Compound	Space group	Case	Method	Result
ordered Hf<sub>0.25</sub>Zr<sub>0.75</sub>O<sub>2</sub>	P1	-	hybrid DFT (HSE06)	aa component of the lattice thermal conductivity tensor at 300 K (phonon Boltzmann equation, DFT-HSE06) 7.78 W/m·K; HSE06 phonon thermal conductivity in the b direction at 300 K from Boltzmann transport theory 8.82 W/m·K; BTE-predicted c-direction phonon thermal conductivity κ<sub>ph</sub> at 300 K in HSE06 7.59 W/m·K; phonon MFP at 50% of cumulative κ<sub>L</sub> at 300 K from the HSE06 Boltzmann transport equation 42.3 nm; orientation-averaged phonon thermal conductivity at 300 K excluding phonon-isotope scattering (BTE with the HSE06 hybrid functional) 8.11 W/m·K; four-phonon scattering fraction for heat-carrying phonons at 300 K (BTE, HSE06) 3.0 %
Rb<sub>2</sub>K<sub>4</sub>O(21-30) surface	P-6m2	-	DFT (r2SCAN)	surface energy γ 0.08 J m⁻²
CuMnTe<sub>2</sub>	I-42d	-	DFT-PBEsol	electron-phonon resistivity at 300 K along the direction of highest conductivity 52.96 uOhm cm; mean spin polarization of the phonon-limited electrical conductivity 100 %; absolute value of the average spin polarisation of the phonon-limited current 100 %; phonon-limited current spin polarization P, maximized over direction 100 %
NaNO2	Imm2	gap: G0W0	the Bethe-Salpeter equation (on r2SCAN's bands, from G0W0's gap)	calculated first bright exciton energy (based on the G0W0 gap) 5.66 eV
Sc<sub>4</sub>SnSb<sub>3</sub>	Pm-3m	-	r2SCAN, with independent particles	k<sub>film</sub>(365 nm) 2.46; real part of the film's complex refractive index at 365 nm 2.69
MgZnNBr	Pna21	-	DFT (r2SCAN)	optical dielectric constant 4.07; frequency of the lowest-lying optic mode at the zone centre 53 cm-1; highest zone-centre vibrational frequency including the LO shift 775 cm-1; average frequency of the IR-active modes 95 cm-1
TlCuZrS3	Cmcm	temperature: 900, bands: hse06, carriers: electrons, doping: 19	AMSET without the carriers' screening of phonons (r2SCAN's bands fitted to HSE06's, with spin-orbit coupling)	AMSET electron drift mobility at T = 900 K 3 cm²/Vs; AMSET-calculated n-type mobility at 900 K along the axis with the second-highest mobility 0.0 cm²/Vs; fraction of electron scattering due to polar phonons in the pure crystal at 900 K 97 %; Fröhlich scattering rate for electrons in the pristine material at 900 K 645.5 per ps; μ<sub>e</sub> (n = 10¹⁹ cm⁻³, 900 K, AMSET) 3 cm²/Vs; n-type electrical conductivity from AMSET at a carrier density of 10¹⁹ cm⁻³ and T = 900 K 4 S/cm
MgNbO3	R3c	-	hybrid DFT (HSE06)	calculated E<sub>g</sub>^dir 1.30 eV; density 4.95 g/cm^3; formation energy ΔE<sub>cp</sub> relative to the most competing phases 129 meV atom⁻¹
Ti<sub>4</sub>Ta<sub>4</sub>Fe<sub>15</sub>Si<sub>9</sub>	F-43m	-	DFT (r2SCAN)	E<sub>f</sub> -0.34 eV per atom
Cs4TlInSb4	Pnma	temperature: 300	Boltzmann equation in r2SCAN+rVV10	mean phonon thermal conductivity κ<sub>ph</sub> at 300 K calculated using r2SCAN with van der Waals corrections 0.27 W/m·K; lattice thermal conductivity along the least conductive direction at 300 K (BTE, r2SCAN) 0.23 W/m·K; ratio of largest to smallest principal lattice thermal conductivity at 300 K from the phonon Boltzmann equation at the r²SCAN level 1.27; mean relative phonon linewidth at 300 K (BTE, r2SCAN) 3.73 %; off-diagonal share of the lattice thermal conductivity at 300 K from r2SCAN Boltzmann transport 33.06 %
CdZn3Se4	Pmn21	(210) surface	r2SCAN+rVV10	ionization potential (IP) 5.92 eV
Li<sub>6</sub>C<sub>3</sub>Cl<sub>2</sub>	Pbca	-	Boltzmann equation in r2SCAN	off-diagonal share of the lattice thermal conductivity at 300 K from r2SCAN Boltzmann transport 35.73 %; ratio of largest to smallest principal lattice thermal conductivity at 300 K from the phonon Boltzmann equation at the r²SCAN level 1.02; lattice thermal conductivity along the least conductive direction at 300 K (BTE, r2SCAN) 1.83 W/m·K; mean relative phonon linewidth at 300 K (BTE, r2SCAN) 5.70 %; avg. lattice thermal conductivity (LTC) at 300 K with the r2SCAN meta-GGA 1.84 W/m·K